[r2SCAN meta-GGA] La2BC2 (#12): (ρλ)_max (worst transport axis) = 25.0 ×10⁻¹⁶ Ω m²
[r2SCAN meta-GGA] Sc2TaC3 (#12): (ρλ)_max (worst transport axis) = 13.3 ×10⁻¹⁶ Ω m²
[r2SCAN meta-GGA] Ti6MnAs2 (P-62m): (ρλ)_max (worst transport axis) = 42.9 ×10⁻¹⁶ Ω m², current spin polarization = 33 %
[r2SCAN meta-GGA] MnIr3Ga2 (#65): (ρλ)_max (worst transport axis) = 45.3 ×10⁻¹⁶ Ω m²